DFT results

SrBi₂S₄ in #62 by HSE -> calculated band gap 1.93 eV